In2NP (space group R3m), carbon on the nitrogen site, 1-in-7 replacement | GGA-PBEsol | density of states N(E) averaged over approximately E_F ± 0.4 eV: 0.140 states/eV per atom
Hf3S5Se (space group R3), sheet, 1 layer | PET-OMat-S+D3(BJ) (machine-learned potential) | energy of cleavage: 0.40 J/m2
Bi2Te2Se (space group R-3m), freestanding sheet, 2-layer slab | GGA-PBE | calculated VBM–CBM gap: 0.48 eV [experiment: Bi2Te2Se (R-3m): band gap = 0.3 eV (n-type)]
Hf (space group Cmcm), (10-10) biaxial strain, ε_∥ = +0.75% | vdW-DF-cx | density of states N(E) averaged over approximately E_F ± 0.4 eV: 0.885 states/eV per atom
Fe2Ni (space group Immm), (010) surface, 6.8 Å film | r²SCAN | work function Φ: 4.37 eV
Heusler Co2MnGa (space group Fm-3m), cadmium on the gallium site, 1-in-8 replacement | GGA-PBE | net magnetic moment of the simulation cell (spin only): 32.48 μ_B | maximum local spin moment: 2.846 μ_B
B5N3As2 (space group R3m) | GFN1-xTB (tight binding) | bulk modulus K: 229 GPa
TiMoN2(10-10) (space group P-3m1), 12.3 Å thick | r2SCAN+SOC | work function Φ: 3.78 eV
ordered In0.5Ga0.5Se, cadmium on the indium site in a sheet, 1-in-9 replacement | LDA (remark: doubtful) | work function Φ: 5.93 eV
ordered Zr0.5Ti0.5Si(010) (space group Pmc21), 5.1 Å thick | GGA-PBEsol | surface energy γ: 2.50 J/m2
SrPdZnSi2 (space group I-4m2), (100) surface, 6.4 Å film | GGA-PBE | work function Φ: 3.80 eV
B2 TiRu(110), 6.5 Å thick | PET-OMAD-S (machine-learned potential) | surface energy γ: 2.66 J/m2
CrCl3, freestanding sheet | HSE | VBM depth below vacuum: 8.23 eV
InGaAl2N4 (space group Cm), neutral gallium vacancy (site 1 of 2), simulation box of 32 atoms | GGA-PBE | average nearest-neighbor outward relaxation at the defect site: 0.263 Å | maximum atomic displacement in the host lattice: 0.327 Å
CoFe (space group P-6m2), (11-20) surface, 8.6 Å film | GGA-PBEsol (remark: doubtful) | density of states N(E) averaged over approximately E_F ± 0.2 eV: 2.428 states/eV per atom
3R-MoS2 (space group R3m), freestanding sheet, 3-layer slab | MACE-MPA-0+D3(BJ) (machine-learned potential) | energy of cleavage: 0.63 J/m2
ordered InSe0.75S0.25 (space group Pm-3m) | BLYP | volume: 27.4 Å³/atom
rutile VO2(001), 4.2 Å thick | GGA-PBEsol | density of states N(E) averaged over approximately E_F ± 0.2 eV: 0.361 states/eV per atom | spin polarization near the Fermi level: 97.62 % | maximum local spin moment: 0.760 μ_B
Sr2PH (space group P3m1) | GGA-PBEsol | lattice constant a: 4.398 Å | c: 6.831 Å | D_calc: 3.007 g/cc | average nearest-neighbor distance: 2.686 Å | shortest nearest-neighbor distance: 2.501 Å
In2GaAlO6 (space group P-6m2), Pb substituting for In, 1 in 6 | r²SCAN | net magnetic moment of the simulation cell (spin only): 0.938 μ_B | maximum local spin moment: 0.157 μ_B
MnFeNi2(100) (space group I-4m2), 7.1 Å thick | MEAM (force field) | surface energy γ: 2.03 J/m2
Al2AsBi(11-20) (space group P3m1), 12.8 Å thick | B3LYP | CBM depth below vacuum: 3.25 eV
zinc-blende BeSe | GGA-PBE | volume: 17.4 Å³/atom
SnGe2SeTe2 (space group P3m1), neutral tellurium vacancy (6-fold site), simulation box of 24 atoms | vdW-DF-C09 | calculated largest energy gap near the Fermi level: 0.289 eV | calculated energy gap between occupied and unoccupied states: 0.289 eV